Calculated properties

Within r2SCAN meta-GGA, Na6 O6 Se1 in R-3 is found to have a zz component of the O electric-field-gradient tensor in its principal axis system of 16.6 ×10²¹ V/m², a (Vxx − Vyy)/Vzz at the O site of 0.08, an absolute value of the nuclear quadrupole coupling constant of oxygen of 10.2 MHz and a highest O NQR frequency of 3.07 MHz.
Within r2SCAN+U+rVV10, Pb2CuCl6 in P21/c is found to have a zz component of the Pb electric-field-gradient tensor in its principal axis system of -5.86 ×10²¹ V/m², a (Vxx − Vyy)/Vzz at the Pb site of 0.93, a zz component of the Cu electric-field-gradient tensor in its principal axis system of -15.6 ×10²¹ V/m², a (Vxx − Vyy)/Vzz at the Cu site of 0.09, an absolute value of the nuclear quadrupole coupling constant of copper of 83.1 MHz and a highest Cu NQR frequency of 41.6 MHz.
Within r2SCAN+U, magnesium manganese tantalum oxide (MgMnTaO₆) in P4₂nm is found to have a zz component of the Mg electric-field-gradient tensor in its principal axis system of -0.96 ×10²¹ V/m², a (Vxx − Vyy)/Vzz at the Mg site of 0.77, an absolute value of the nuclear quadrupole coupling constant of magnesium of 4.61 MHz, a highest Mg NQR frequency of 1.27 MHz, a zz component of the Mn electric-field-gradient tensor in its principal axis system of -1.40 ×10²¹ V/m² and a (Vxx − Vyy)/Vzz at the Mn site of 0.77.
the Th-Ru-Ga compound ThRuGa₂ in P2₁/m was studied in r2SCAN meta-GGA, where its zz component of the Th electric-field-gradient tensor in its principal axis system equals 18.2 ×10²¹ V/m², its (Vxx − Vyy)/Vzz at the Th site equals 0.24, its absolute value of the nuclear quadrupole coupling constant of thorium equals 1370 MHz, its highest Th NQR frequency equals 406 MHz, its zz component of the Ru electric-field-gradient tensor in its principal axis system equals 17.6 ×10²¹ V/m² and its (Vxx − Vyy)/Vzz at the Ru site equals 0.10.
calcium cerium iodide (CaCeI₆) in C2/c was studied in r2SCAN+rVV10, where its zz component of the Ca electric-field-gradient tensor in its principal axis system equals 0.172 ×10²¹ V/m², its (Vxx − Vyy)/Vzz at the Ca site equals 0.74, its absolute value of the nuclear quadrupole coupling constant of calcium equals 0.170 MHz, its highest Ca NQR frequency equals 0.034 MHz, its zz component of the Ce electric-field-gradient tensor in its principal axis system equals 0.47 ×10²¹ V/m² and its (Vxx − Vyy)/Vzz at the Ce site equals 0.08.
Within r2SCAN meta-GGA, hafnium ruthenium boride (Hf₂RuB₂) in P4/mbm is found to have a zz component of the Hf electric-field-gradient tensor in its principal axis system of -8.62 ×10²¹ V/m², a (Vxx − Vyy)/Vzz at the Hf site of 0.01, an absolute value of the nuclear quadrupole coupling constant of hafnium of 702 MHz, a highest Hf NQR frequency of 151 MHz, a zz component of the Ru electric-field-gradient tensor in its principal axis system of 9.80 ×10²¹ V/m² and a (Vxx − Vyy)/Vzz at the Ru site of 0.00.
Within r2SCAN+rVV10, TlIn2Br3 in P21/m is found to have a zz component of the Tl electric-field-gradient tensor in its principal axis system of 3.59 ×10²¹ V/m² and a (Vxx − Vyy)/Vzz at the Tl site of 0.22.
Within r2SCAN meta-GGA, iridium tin silicide (Ir₄SnSi₃) in Pm is found to have a zz component of the Sn electric-field-gradient tensor in its principal axis system of -13.2 ×10²¹ V/m² and a (Vxx − Vyy)/Vzz at the Sn site of 0.34.
Within r2SCAN meta-GGA, the Y-Sc-Ir compound Y₂ScIr₂ in C2/m is found to have a zz component of the Sc electric-field-gradient tensor in its principal axis system of 0.47 ×10²¹ V/m², a (Vxx − Vyy)/Vzz at the Sc site of 0.37, an absolute value of the nuclear quadrupole coupling constant of scandium of 2.48 MHz and a highest Sc NQR frequency of 0.523 MHz.
Within r2SCAN+rVV10, Ag3 S1 Te2 in Cmcm is found to have a zz component of the Te electric-field-gradient tensor in its principal axis system of 52.4 ×10²¹ V/m², a (Vxx − Vyy)/Vzz at the Te site of 0.27, a zz component of the S electric-field-gradient tensor in its principal axis system of -1.23 ×10²¹ V/m², a (Vxx − Vyy)/Vzz at the S site of 0.91, an absolute value of the nuclear quadrupole coupling constant of sulfur of 2.06 MHz and a highest S NQR frequency of 1.16 MHz.
Sr3ZnRu2O9 in P-3m1 was studied in r2SCAN meta-GGA, where its zz component of the Zn electric-field-gradient tensor in its principal axis system equals -0.087 ×10²¹ V/m², its (Vxx − Vyy)/Vzz at the Zn site equals 0.00, its absolute value of the nuclear quadrupole coupling constant of zinc equals 0.257 MHz, its highest Zn NQR frequency equals 0.077 MHz, its zz component of the Ru electric-field-gradient tensor in its principal axis system equals -0.44 ×10²¹ V/m² and its (Vxx − Vyy)/Vzz at the Ru site equals 0.00.
the Fe-Rh-Cu compound FeRh₂Cu₂ in R-3m was studied in r2SCAN meta-GGA, where its zz component of the Fe electric-field-gradient tensor in its principal axis system equals 1.98 ×10²¹ V/m², its (Vxx − Vyy)/Vzz at the Fe site equals 0.00, its zz component of the Rh electric-field-gradient tensor in its principal axis system equals 1.58 ×10²¹ V/m², its (Vxx − Vyy)/Vzz at the Rh site equals 0.00, its zz component of the Cu electric-field-gradient tensor in its principal axis system equals 1.97 ×10²¹ V/m² and its (Vxx − Vyy)/Vzz at the Cu site equals 0.00.
Y2TiPt3Al4 in P-4m2 was studied in r2SCAN meta-GGA, where its zz component of the Y electric-field-gradient tensor in its principal axis system equals 4.71 ×10²¹ V/m², its (Vxx − Vyy)/Vzz at the Y site equals 0.85, its zz component of the Ti electric-field-gradient tensor in its principal axis system equals 0.67 ×10²¹ V/m², its (Vxx − Vyy)/Vzz at the Ti site equals 0.00, its absolute value of the nuclear quadrupole coupling constant of titanium equals 4.01 MHz and its highest Ti NQR frequency equals 0.859 MHz.
Within r2SCAN meta-GGA, the Y-Sc compound YSc₂ in C2/m is found to have a zz component of the Y electric-field-gradient tensor in its principal axis system of 1.55 ×10²¹ V/m² and a (Vxx − Vyy)/Vzz at the Y site of 0.70.
Within r2SCAN meta-GGA, strontium iridium silver germanide (SrIrAgGe) in P4/nmm is found to have a zz component of the Ge electric-field-gradient tensor in its principal axis system of -1.39 ×10²¹ V/m², a (Vxx − Vyy)/Vzz at the Ge site of 0.00, an absolute value of the nuclear quadrupole coupling constant of germanium of 6.60 MHz and a highest Ge NQR frequency of 1.10 MHz.
Ca1 H1 K3 O8 P2 in C2/m was studied in r2SCAN meta-GGA, where its zz component of the Ca electric-field-gradient tensor in its principal axis system equals 0.39 ×10²¹ V/m², its (Vxx − Vyy)/Vzz at the Ca site equals 0.88, its absolute value of the nuclear quadrupole coupling constant of calcium equals 0.389 MHz, its highest Ca NQR frequency equals 0.077 MHz, its zz component of the H electric-field-gradient tensor in its principal axis system equals 0.28 ×10²¹ V/m² and its (Vxx − Vyy)/Vzz at the H site equals 0.98.